Simulation summary

At the r²SCAN+rVV10 level, SrLi<sub>2</sub>Cs<sub>2</sub>Br<sub>6</sub> (C2/m, no. 12) shows a volume of 36.5 Å³ per atom.
According to r²SCAN+U+rVV10, Na4AgVCl8 (Cmmm) has a volume of 23.7 Å³ per atom.
At the r²SCAN+rVV10 level, InRbCsCl<sub>3</sub> (C2/m, no. 12) shows a volume of 36.1 Å³ per atom.
At the r²SCAN+rVV10 level, InScBr<sub>4</sub> (C2/m, no. 12) shows a volume of 31.6 Å³ per atom.